{"compound": "bare copper(111) versus amorphous HfO2, OH coverage 6.7 nm⁻²", "system": "initial uptake of MoO2Cl2 after the inhibitor 3-hexyne (100 Pa; a layer with a one-molecule gap in each cell wherever it stays), at 10 Pa precursor", "method": "transition-state theory on rev-vdW-DF2//r2SCAN+rVV10 (no better than guessing on published processes)", "remark": "this method missed its lab check on sticking probabilities; first steps on ideal surfaces, not a film's selectivity; one patch of a glass that a learned potential made; the limits are for a further step that takes 1 s or no time; this approach missed its lab check on selectivity; uptake on Cu(111) is rough", "lower limit of log_10[R_uptake(Cu(111))/R_uptake(HfO2)] at 250 °C": -3.0, "lower limit of log_10[R_uptake(Cu(111))/R_uptake(HfO2)] at 400 °C": -8.4, "lower limit of log_10[R_uptake(Cu(111))/R_uptake(HfO2)] at 550 °C": -9.5, "upper limit of the common logarithm of the uptake rate on Cu(111) divided by that on HfO2, 250 °C": 0.0, "upper limit of the common logarithm of the uptake rate on Cu(111) divided by that on HfO2, 400 °C": -0.1, "upper limit of the common logarithm of the uptake rate on Cu(111) divided by that on HfO2, 550 °C": -0.1}